{"compound": "grain boundary diffusion of Pd along the Σ5 (310)[001] symmetric tilt grain boundary in fcc Au", "method": "RPBE", "remark": "the same calculation in r2SCAN missed its lab check; may depend on the cell's width", "migration energy of the Pd interstitial or interstitialcy along [001] [eV]": 0.44, "migration energy of the Pd interstitial or interstitialcy along [13̄0] [eV]": 0.44}